When tantalum at the Σ13 (510)[001] symmetric tilt boundary of face-centered cubic Cu (A = 0.98 nm² per solute) is calculated with r²SCAN (remark: this method missed its lab check), the minimum segregation energy over all sites, relative to a substitutional site in bulk Cu (negative if bound) is -1.10 eV.
When Pt segregant at the Ta-terminated Cu(111)/WC-type TaN(0001) coincidence interface (substitutional on Cu (1.1 Å from the interface plane, one solute per 0.66 nm²), 4:3 commensurate cells, misorientation 30°, TaN strains -0.6% and -0.6%) is calculated with r²SCAN (remark: not checked against measurements; an idealized interface, with no sites tried inside the TaN), the solute binding energy relative to a substitutional site in bulk Cu, negative if bound is 0.01 eV.
When Ga at the coincidence-site-lattice (CSL) interface of Cu(111) and trigonal Ta₂N(0001) with Ta termination (solute at the most compressed of the Cu sites, 0.72 nm² of interface per solute, matching 13:9 surface unit cells, rotated 13.9°, Ta₂N at -1.2% and -1.2% strain) is calculated with r²SCAN (remark: not checked against measurements; an idealized interface, with no sites tried inside the Ta2N), the solute binding energy relative to a substitutional site in bulk Cu, negative if bound is 0.01 eV.